Hf3Au5 (space group P4/mmm) by PBEsol → density of states within about 0.2 eV of the Fermi energy 0.536 states/eV per atom, Voigt–Reuss–Hill shear modulus 44.57 GPa, Young's modulus E in the Hill approximation 123.0 GPa, elastic stiffness constant C11 191.7 GPa, elastic stiffness constant C12 173.7 GPa, elastic stiffness constant C13 141.2 GPa
Ag6ZnSn2 (space group Immm), (110) face, 11.4-Å-thick slab by TM → density of states within about 0.2 eV of the Fermi energy 0.365 states/eV per atom
SrCa3Rh (space group P-1) by HSE06 → density of states within about 0.2 eV of the Fermi energy 0.517 states/eV per atom
SrPtAuAl5 (space group Imm2), (100) face, 8.2-Å-thick slab by r2SCAN (remark: doubtful) → density of states within about 0.2 eV of the Fermi energy 0.484 states/eV per atom
WTi2O6, (10-10) film, thickness: approx. 13 Å, indexing: ordered cell by LDA+U → density of states within about 0.2 eV of the Fermi energy 0.549 states/eV per atom, largest local spin magnetic moment μ_spin 0.002 Bohr magnetons
Pt4Cu5Al (space group P-1), (100) face, 8.4-Å-thick slab by r2SCAN → density of states within about 0.2 eV of the Fermi energy 0.364 states/eV per atom
InSn (space group P-6m2), (11-20) surface, 4.9 Å film by LDA (remark: doubtful) → density of states within about 0.2 eV of the Fermi energy 0.626 states/eV per atom
Ir5Pt (space group Cmmm) by MS-B86bl → density of states within about 0.2 eV of the Fermi energy 0.983 states/eV per atom
SnSi3C (space group R3m), (11-20) face, 5.5-Å-thick slab by r²SCAN+SOC → density of states within about 0.2 eV of the Fermi energy 0.233 states/eV per atom
TaPt2 (space group Immm), (010) surface, 9.8 Å film by r²SCAN+SOC → density of states within about 0.2 eV of the Fermi energy 0.728 states/eV per atom
BaTaSe3 (space group P6_3/mmc) by PBEsol → density of states within about 0.2 eV of the Fermi energy 0.352 states/eV per atom
Hf2ZrIrAu2Al3 (space group Amm2), (010) face, 11.6-Å-thick slab by r2SCAN → density of states within about 0.2 eV of the Fermi energy 0.463 states/eV per atom
YPtPdIn (space group F-43m), (110) surface, 9.5 Å film by HSEsol → density of states within about 0.2 eV of the Fermi energy 0.414 states/eV per atom
PdNiAuIn2 (space group P3m1), (11-20) face, 6.5-Å-thick slab by PBEsol → density of states within about 0.2 eV of the Fermi energy 0.528 states/eV per atom
Ge9C (space group Imm2), (100) face, 7.7-Å-thick slab by PBEsol → density of states within about 0.2 eV of the Fermi energy 0.137 states/eV per atom
AuSn3Sb (space group P2_1/c), (010) face, 8.9-Å-thick slab by rev-vdW-DF2 → density of states within about 0.2 eV of the Fermi energy 0.429 states/eV per atom
ordered Zr0.4Ti0.6C (space group Immm) by r2SCAN → density of states within about 0.2 eV of the Fermi energy 0.132 states/eV per atom
Sn2HgBi2 (space group P-1), (100) face, 4.4-Å-thick slab by LDA (remark: doubtful) → density of states within about 0.2 eV of the Fermi energy 0.564 states/eV per atom
WCr (space group P4/nmm), (001) face, 12.0-Å-thick slab by LDA → density of states within about 0.2 eV of the Fermi energy 1.059 states/eV per atom
CePdIn4 (space group Cmcm), (110) face, 4.4-Å-thick slab by PBEsol → density of states within about 0.2 eV of the Fermi energy 2.706 states/eV per atom, largest local spin magnetic moment μ_spin 0.838 Bohr magnetons
HfPt2Si2 (space group I4/mmm), (100) surface, 3.9 Å film by TASK → density of states within about 0.2 eV of the Fermi energy 0.294 states/eV per atom
Sc3RuPt2, (10-10) film, t_film ≈ 12 Å, surface ∥ parent {211}_cubic by rVV10 → density of states within about 0.2 eV of the Fermi energy 0.531 states/eV per atom
Ag2CrBr6 (space group R-3), sheet, 1L by r²SCAN+rVV10 → density of states within about 0.2 eV of the Fermi energy 0.762 states/eV per atom, near-EF spin polarization 57.25 %, largest local spin magnetic moment μ_spin 3.038 Bohr magnetons
TiTaIr2 (space group P4/mmm), (110) surface, 10.2 Å film by PBEsol → density of states within about 0.2 eV of the Fermi energy 0.738 states/eV per atom